Simulation summary

r2SCAN+rVV10 run on amorphous SiO2 with 4.1 OH/nm², band of the Si-O stretch of OH bonded to Si (mixed with the motion of the slab's own bonds; one mode per cell) at the reacting site after the step O-H* + O-Hf(NEtMe)3* → (O)2Hf(NEtMe)2* + HNEtMe (earlier: Hf(NEtMe)4 binds at O-H and loses NEtMe as HNEtMe), slab model with a cell area of 1.5 nm² (remark: one small patch, and a learned potential made the glass; the product may have lower forms; less sure, as it couples to atoms that were held) finished: share of the named motion in the band = 73 %